{"formula": "an O vacancy near the interface of SiO2 on the polar faces of 4H-SiC (model 3)", "case": "5.2 Å into the amorphous SiO2 from interface 2, the C face, (000-1), of 4H-SiC against SiO2, at a site bonded to 2 Si, Fermi level at the VBM of 4H-SiC, against O2 molecules", "xc": "HSE06", "remark": "one site in one model; not converged with the cell's size; not checked against measurements", "defect formation energy in charge state +2 [eV]": 4.56}
{"formula": "OOH* on PF₃-precovered Ru(0001), 2.9 PF₃ nm⁻²", "case": "surface cell area 1.02 nm²", "xc": "optB88-vdW//rev-vdW-DF2", "remark": "the same calculation in rev-vdW-DF2 missed its lab check on clean surfaces; an adsorbed state may be short-lived", "formation energy referenced to gas-phase H₂O and H₂ [eV]": 2.48}
{"formula": "N(CH₃)₂ on Al₃Ti(110) with Al termination and an C precoverage of 8.6 per nm²", "case": "surface cell area 1.4 nm²", "xc": "r²SCAN+rVV10//rev-vdW-DF2", "remark": "the same calculation in rev-vdW-DF2 missed its lab check on clean surfaces; the surface itself rearranges; the layer rearranges into a lower form than its reference; the layer has a lower arrangement that the search missed; may include a further rebuilding of the surface", "E_f [CH₄(g)/NH₃(g)/H₂(g) reference] [eV]": -0.34, "change in adsorption energy relative to the clean surface (positive = weaker binding) [eV]": -1.29}
{"formula": "Cl_O in amorphous In-Ga oxide (In:Ga = 1:5)", "case": "O site originally coordinated by three Ga at 1.85, 1.90 and 1.91 Å, Fermi level at the CBM, relative to ½Cl₂ and ½O₂", "xc": "HSE06 (relaxed in HSE06)", "remark": "a learned potential made the glass; not checked against measurements; one site in one model; includes a lasting rearrangement of the glass", "formation energy in charge state +1 [eV]": 3.57, "formation energy in charge state -1 [eV]": 4.52}
{"formula": "near-interface H_i at the GaN(1-100)/SiO₂ interface", "case": "2.9 Å into the amorphous SiO2 from interface 2, bonded to 1 O at charge +1, bonded to 2 Ga at charge -1, Fermi level at the VBM of GaN, against H2 molecules", "xc": "HSE06", "remark": "one site in one model; its depth differs with its charge; not checked against measurements", "defect formation energy in charge state +1 [eV]": -2.66, "defect formation energy in charge state -1 [eV]": 4.66}
{"formula": "H_i close to the Si(001)–HfSiO₄ boundary", "case": "7.6 Å into the amorphous HfSiO4 from interface 2, the lower (001) face of Si against HfSiO4, bonded to 1 O at charge +1, bonded to 1 Si at charge -1, Fermi level at the VBM of Si, against H2 molecules", "xc": "r2SCAN", "remark": "one site in one model; not checked against measurements", "defect formation energy in charge state +1 [eV]": 0.63, "defect formation energy in charge state -1 [eV]": 0.86}
{"formula": "near-interfacial H_i defect in the a-SiO₂/single-layer MoS₂ heterostructure", "case": "0.4 Å into the monolayer MoS2 from interface 1, bonded to 1 O at charge +1, bonded to 1 S at charge -1, Fermi level at the VBM of monolayer MoS2, against H2 molecules", "xc": "HISS", "remark": "one site in one model; not checked against measurements", "defect formation energy in charge state 0 [eV]": 1.48, "defect formation energy in charge state -1 [eV]": 3.37}
{"formula": "CH₂C(CH₂)N on η2-CuAl(001) with mixed Al/Cu termination (cell axes ordered b < c < a)", "xc": "RPBE//rev-vdW-DF2", "remark": "the same calculation in rev-vdW-DF2 missed its lab check", "E_f [CH₄(g)/NH₃(g)/H₂(g) reference] [eV]": 3.46}
{"formula": "hydrogen adatom on the Ir(111) surface precovered with 1.9 hfac per nm²", "case": "1.61 nm² cell, hfac: hexafluoroacetylacetonate", "xc": "r²SCAN+rVV10//rev-vdW-DF2", "remark": "the same calculation in rev-vdW-DF2 missed its lab check on clean surfaces", "ΔEf (vs. H₂(g)) [eV]": -0.57}
{"formula": "lanthanum substituting for silicon near the interface of amorphous La₂O₃ on amorphous SiO₂", "case": "6.1 Å into the amorphous SiO2 from interface 1, at a site bonded to 4 O, Fermi level at the VBM of amorphous La2O3, against double hcp La and Si", "xc": "HSE06", "remark": "one site in one model; a hybrid's energy for a metal is a doubtful reference; not checked against measurements", "defect formation energy in charge state -1 [eV]": 2.49}
{"formula": "Al(CH3)2 adsorbed on Al/Ni-terminated NiAl(110) precovered with 5.3 CH3 per nm²", "case": "0.94 nm² cell", "xc": "RPBE//rev-vdW-DF2", "remark": "the same calculation in rev-vdW-DF2 missed its lab check on clean surfaces", "energy of formation from Al(s), CH₄(g) and H₂(g) [eV]": 1.01, "change in adsorption energy relative to the clean surface (positive = weaker binding) [eV]": 0.19}
{"formula": "V_As defect in the interface region of Al₂O₃ on In₀.₅Ga₀.₅As(110)", "case": "5.0 Å into the In0.5Ga0.5As from interface 1, the upper (110) face of In0.5Ga0.5As against Al2O3, at a site bonded to 2 Ga + 2 In, Fermi level at the VBM of In0.5Ga0.5As, against grey As", "xc": "r2SCAN", "remark": "one site in one model; includes a wider rearrangement of the stack; not converged with the cell's size; not checked against measurements", "defect formation energy in charge state -2 [eV]": 3.78, "defect formation energy in charge state -3 [eV]": 4.44}
{"formula": "Cu(CH3N(CH2)CH2CH(CH3)O)(dmap) adsorbed on Al/Cu-terminated θ-CuAl2(101)", "case": "dmap: 1-dimethylamino-2-propoxide", "xc": "rev-vdW-DF2", "remark": "this method missed its lab check; the surface itself rearranges; some starts fell apart, so it may be short-lived", "formation energy (reference states: Cu(s), CH₄(g), NH₃(g), H₂O(g), H₂(g)) [eV]": 6.90}
{"formula": "SiCl3 adsorbed on Si-terminated NiSi2(111) precovered with 5.2 Cl per nm²", "case": "1.15 nm² cell", "xc": "optB88-vdW//rev-vdW-DF2", "remark": "the same calculation in rev-vdW-DF2 missed its lab check on clean surfaces", "E_f [HCl(g)/SiH₄(g)/H₂(g) reference] [eV]": -3.04, "change in adsorption energy relative to the clean surface (positive = weaker binding) [eV]": 0.44}
{"formula": "CH₂CHCH₂* on Si-precovered Ni-terminated δ-Ni₂Si(100) (cell axes ordered b < a < c, 11.5 Si per nm²)", "case": "surface cell area 1.05 nm²", "xc": "r²SCAN+rVV10//rev-vdW-DF2", "remark": "the same calculation in rev-vdW-DF2 missed its lab check on clean surfaces; the surface itself rearranges", "formation energy referenced to gas-phase CH₄ and H₂ [eV]": 1.70, "change in adsorption energy relative to the clean surface (positive = weaker binding) [eV]": -0.47}
{"formula": "V_Ga near the interface of Al₂SiO₅ with the (0001) face of GaN", "case": "6.1 Å into GaN off interface 1, the Ga polar face (0001) of GaN abutting Al₂SiO₅, 4 N bonds, Fermi level at the valence-band edge of GaN, Ga referenced to α-Ga", "xc": "HSE06", "remark": "one site in one model; the defect moves or rebonds away from this site; not converged with the cell's size; a hybrid's energy for a metal is a doubtful reference; not checked against measurements", "defect formation energy in charge state +4 [eV]": 5.03, "defect formation energy in charge state +3 [eV]": 5.12}